With r2SCAN meta-GGA, we obtain for Cu6TiO8 (I422) a calculated energy band gap of 0.38 eV.